(10-10) LaCl3, reaction La* + Cl* + CH3OH(g) → La(OCH3)* + HCl(g) at a top La atom (originally bonded to 8 Cl), 1.96 nm² cell | r2SCAN+rVV10 (remark: not checked against measurements) | energy change on ligand uptake 0.50 eV
(110) surface of GaAs with one OH group bonded to each outermost gallium and one hydrogen atom to each outermost arsenic, band of the Ga-O stretch of O bonded to Ga and Mo (mixed with the skeletal bend at Mo bonded to Cl and three O; one mode per cell) at the reacting site after the step O-H* + MoO2Cl2 → O-MoO2Cl* + HCl, 1.4 nm² cell | DFT (PBEsol) (remark: not checked against measurements; the product may have lower forms; rough, from few k-points) | infrared intensity per cell, sum of the two in-plane polarizations 25 km/mol
reactant complex for gas-phase abstraction from Zn(C2H5)2 by NH2 to give Zn(C2H4)(C2H5) and NH3, doublet | PBE0-D3(BJ)//ωB97X-D3(BJ) (remark: not checked against measurements) | H_rel (298 K, separated reactants as zero) -95.1 kJ mol⁻¹
adsorbate-free Ta (110) facet, surface Ta atom (bonded to 10 Ta, and to O of the adsorbate; level with the adsorbate-free surface's top heavy atom; one of 2 alike) beside reacted iPrOH (split into C3H7O (on Ta) and H (on Ta)), coverage 0.81 per nm² | r2SCAN+rVV10 (remark: other products may be lower) | minimum Ta–Ta bond length 2.80 angstrom | maximum bond distance r_max(Ta–Ta) 3.30 angstrom | Ta–O bond length to the adsorbate 2.23 angstrom
substitutional Pd at a lattice site 0.7 Å below the stepped Mo(321) surface | rev-vdW-DF2 (remark: this method missed its lab check on pure metals) | E_f(Pd_Mo) with respect to solid Pd and Mo -0.21 eV | seg. energy (ref. like site at depth 4.0 Å, negative favors this site) -1.00 eV
cerium-doped HfO2 in the polar Pca2_1 phase, Ce on 12.5% of cation sites, clamped to the polar phase's (111) plane at +2% biaxial strain, in its own lowest orientation, one quasi-random Hf28Ce4O64 cell | HSE06 on r2SCAN+rVV10 geometries (remark: not checked against measurements) | offset of the highest occupied level from that of the polar Pca2_1 film, aligned at the anions 0.00 eV | conduction band edge relative to that of the polar Pca21 film, with levels aligned at the anions 0.00 eV
Ga(C2H4)(C2H5)2 + HBr abstraction channel of the gas-phase Br + Ga(C2H5)3 reaction | ωB97M-V//ωB97X-D3(BJ) (remark: this method missed its lab check on activation energies; the saddle lies below the separated products) | activation enthalpy ΔH‡ at 298 K for the doublet pathway from isolated reactants 8.0 kJ mol⁻¹
Al (Fm-3m, no. 225), O in an interstitial position next to a monovacancy | r2SCAN + defect scattering theory | residual resistivity increase per at.% of defects, dilute limit 4.30 μΩ cm per at.%
Ir(COD)(Cp)(ads) → Ir(cyclo[CCHCHCHCH])(COD)(ads) + H(ads) on Ir(211), cod: 1,5-cyclooctadiene | optB88-vdW//rev-vdW-DF2 (remark: the same calculation in rev-vdW-DF2 missed its lab check; an adsorbate's ring lies on the surface, and has nearly left its metal; the barrier may be far too high, as the path may not begin at the reactant's lowest pose; DFT didn't follow the whole path) | ETS − EIS, with the adsorbed reactant as initial state 1.31 eV
wurtzite-structure GaN containing 4.17 at.% calcium and 4.17 at.% tin relative to total cations, stress-free, one quasi-random Ga44Ca2Sn2N48 cell | DFT-LDA (remark: the same calculation in HSE06 missed its lab check) | theoretical energy band gap (counting any defect levels) 1.77 eV
interstitial Ni in amorphous La2Hf2O7, charge -1, Fermi level at mid-gap, mean over cells' lowest sites | DD-PBE0 on r2SCAN geometries (remark: not checked against measurements; a learned potential made the glass; charge or spin leaves the guest in some cells) | solution energy with a gas-phase Ni atom as reference -0.21 eV
bilayer of GaSe-type GaInTe2 (Te-Ga-In-Te from the bottom) in AbbA AccA stacking, sites lettered from the bottom, anions in capitals | r2SCAN+rVV10 (remark: not checked against measurements) | stacking energy relative to AbbA BaaB 88.37 meV per unit cell | spacing of the atomic planes bounding the van der Waals gap 4.276 angstrom | out-of-plane potential difference (top minus bottom, in vacuum) -208.3 mV
β-Si3N4(0001) with 6.0 NH2 and 6.0 NH per nm², band of the antisymmetric N-H stretch of NH2 bonded to Hf (one mode per cell) at the reacting site before the step N-HfCl2(NH2)* + NH3 → N-HfCl(NH2)2* + HCl (earlier: HfCl4 binds at N-H and loses Cl as HCl, then NH3 replaces the grafted group's Cl with NH2, releasing HCl), 1.5 nm² cell | r2SCAN+rVV10 (remark: not checked against measurements) | IR intensity per cell with the field normal to the surface 0.0 km/mol
polar orthorhombic (Pca21) ZrO2 with Y on 12.5% of the cation sites and compensating vacancies on 3.12% of the O sites, clamped to the polar phase's (111) plane at 0% biaxial strain, in its own lowest orientation, one quasi-random Zr28Y4O62 cell | HSE06 on r2SCAN+rVV10 geometries (remark: not checked against measurements; a more distorted form of the stress-free polar phase is lower) | total energy relative to the ferroelectric orthorhombic (Pca2_1) film 0.0 meV per formula unit
transition state of the gas-phase abstraction TiCpCl3 + SiCl3 → TiCpCl2 + SiCl4, doublet path | ωB97X-D3(BJ) | d(Ti–Cl) of the breaking bond 2.24 angstrom | MBO of the breaking Ti–Cl bond 1.07 | interatomic distance R(Si-Cl) of the incipient bond 3.15 angstrom | Mayer bond index for the forming Si-Cl bond 0.08
SiF3-SiH3 + OH⁻ + N(CH3)4⁺ (aqueous Si–Si cleavage, Si cluster model), 3 further explicit waters, etchant at 1 mol/L, its parts already together, associative path | ωB97M-V/SMD//B3LYP-D4 (remark: this method missed its lab check; no saddle was found, so a constrained structure stands in for it) | relative electronic energy of TS1 (Si–O formation and H transfer, separated reactants set to zero) -22.6 kJ mol⁻¹